## wurtzite BeO, Hf diffusing interstitially, path: the lowest for long-range travel within one plane, charge +2
DFT (r2SCAN) results
remark: a rival form or path lies close; not checked against measurements
lowest eigenvalue of the saddle-point elastic dipole tensor relative to the orientation-averaged ground state (positive for lattice expansion): -2.1 eV
ΔP2 (ΔP1 ≤ ΔP2 ≤ ΔP3), principal values of the saddle-point elastic dipole minus the orientation-averaged ground-state dipole, positive = expansive: -1.7 eV
max. principal value of the migration dipole tensor, transition state minus orientational average of the ground state (> 0 for expansion): 21.7 eV